Computed values

r2SCAN gives lead zinc telluride (PbZn3Te4) (space group P-43m, no. 215) a min. optical phonon freq. at Γ (imag. as negative) of 34.92 cm-1.
r2SCAN predicts that Cd4Zn2SeTe5 (space group P3m1, no. 156) (+3% biaxial strain in the (0001) plane) has a min. optical phonon freq. at Γ (imag. as negative) of 21.19 cm-1.
vdW-DF predicts that sodium calcium lead bromide (Na2CaPbBr6) (space group R3, no. 146) has a min. optical phonon freq. at Γ (imag. as negative) of 45.89 cm-1.
PBEsol predicts that lead tin telluride (Pb4SnTe5) (space group R-3m, no. 166) (-2% biaxial strain in the (0001) plane) has a min. optical phonon freq. at Γ (imag. as negative) of 33.70 cm-1.
r2SCAN gives radium copper chloride (RaCu2Cl6) (space group Immm, no. 71) (remark: doubtful: it relaxed to a cell whose proportions differ from the given one's by over 8%) a min. optical phonon freq. at Γ (imag. as negative) of 21.43 cm-1.
HSE06 predicts that SnS2 (space group Fd-3m) has a min. optical phonon freq. at Γ (imag. as negative) of 64.14 cm-1.
r2SCAN predicts that Ag3CuCl4 (space group I-42m) (+3.6% biaxial strain in the (100) plane, other dimensions held) has a min. optical phonon freq. at Γ (imag. as negative) of 25.22 cm-1.
HSE06 gives Li2SnSe3 (space group Imm2) a min. optical phonon freq. at Γ (imag. as negative) of 52.89 cm-1.
r2SCAN+D3(BJ)-ATM gives rubidium rhodium sulfide (RbRhS2) (space group P-3m1, no. 164) a min. optical phonon freq. at Γ (imag. as negative) of 77.95 cm-1, a mean electronic dielectric constant ε∞ of 8.503 and an isotropically averaged refractive index n(λ → ∞) of 2.916.
GFN1-xTB (tight binding) gives In3BP4 (space group P-4m2, no. 115) a min. optical phonon freq. at Γ (imag. as negative) of 34.47 cm-1.
MACE-MPA-0 (machine-learned potential) predicts that rubidium sodium copper oxide (RbNa2CuO2) (space group Pnnm, no. 58) has a min. optical phonon freq. at Γ (imag. as negative) of 36.25 cm-1.
HSE06 predicts that the Mg-La-Ag-Hg compound MgLaAg2Hg2 (space group P-3m1, no. 164) has a min. optical phonon freq. at Γ (imag. as negative) of 32.75 cm-1.
MACE-MPA-0 (machine-learned potential) gives titanium vanadium molybdenum nitride (Ti2VMoN2) (space group Imm2, no. 44) (-1% uniaxial strain along [001]) a min. optical phonon freq. at Γ (imag. as negative) of 139.9 cm-1.
MACE-MPA-0 (machine-learned potential) gives SiTe2 (space group Fd-3m, no. 227) a min. optical phonon freq. at Γ (imag. as negative) of 47.39 cm-1.
PBEsol gives Cd3Mg3Se2Te4 (space group P3m1, no. 156) (+1% biaxial strain in the (0001) plane, other dimensions held) a min. optical phonon freq. at Γ (imag. as negative) of 20.76 cm-1.
r2SCAN gives ZnPb4S3Se2 (space group I4mm, no. 107) a min. optical phonon freq. at Γ (imag. as negative) of -114.6 cm-1.